We ran r2SCAN+rVV10 on LaPd$_{2}$Pt (P4/mmm, #123) and found that its theoretical density is 12.39 g/cm^3, its ΔE vs. competing phases is 31 meV per atom, its cohesive energy is 5.67 eV/atom and its DOS(E$_{F}$) is 0.27 per eV per atom.

When Yb$_{2}$InSn$_{2}$ (P4bm, #100) is calculated with r2SCAN meta-GGA, the theoretical density is 8.46 g/cm^3, the cohesive energy is 3.21 eV/atom and the DOS(E$_{F}$) is 0.759 per eV per atom.